Calculated properties

At the r2SCAN+U level, Na3V(BO3)(PO4) [P2_1/m] shows a site moments (V) of 1.52 μB.
At the r2SCAN+U+rVV10 level, Ag3MoCl8 [C222] shows a site moments (Mo) of 2.02 μB.
According to r2SCAN+rVV10, K3Pu3SnS8 [R-3m] has a site moments (Pu) of 4.64 μB and a site moments (Sn) of 0.03 μB.
At the r2SCAN+rVV10 level, Cs4UNp3Se8 [R-3m] shows a site moments (U) of 2.62 μB and a site moments (Np) of 3.77 μB.